{"compound": "Cu(001) on top of Ta2O5(110)", "method": "r2SCAN+rVV10 with HSE06 band edges", "electron injection barrier [eV]": 1.74}